Calculated properties

* Ag$_{3}$LiCd$_{2}$ (space group P$\bar{3}$m1): GGA-PBEsol resistivity times mean free path, ρλ (in the basal plane) 9.679 10⁻¹⁶ Ω m², resistivity times mean free path, ρλ (along c) 9.164 10⁻¹⁶ Ω m²
* In$_{3}$Sn (space group I4/mmm): GGA-PBE resistivity times mean free path, ρλ (in the basal plane) 8.862 10⁻¹⁶ Ω m², resistivity times mean free path, ρλ (along c) 7.687 10⁻¹⁶ Ω m²
* MgCd2Ag3 (space group P-3m1): GGA-PBE resistivity times mean free path, ρλ (in the basal plane) 10.06 10⁻¹⁶ Ω m², resistivity times mean free path, ρλ (along c) 10.37 10⁻¹⁶ Ω m², energy of mixing from MgAg and CdAg in the Pm-3m structure -10.33 meV/atom
* ordered Al$_{0.5}$In$_{0.5}$ (space group P4/mmm): AM05 resistivity times mean free path, ρλ (in the basal plane) 5.944 10⁻¹⁶ Ω m², resistivity times mean free path, ρλ (along c) 5.079 10⁻¹⁶ Ω m²